In2MnTlO6 in P1 by r²SCAN+U → distance to the next valence band of its spin 0.93 eV
AM-1 (Na2TiSi4O11·2H2O) by HSE → computed least direct gap 6.26 eV, computed band gap with spin-orbit coupling 6.24 eV